DFT results

Q: What does CHGNet 0.3.0 (machine-learned potential) give for AlGa2As3 in Imm2 (remark: without LO-TO splitting)?
A: The highest phonon wavenumber at q = 0 (without LO–TO splitting) is 207 cm^-1.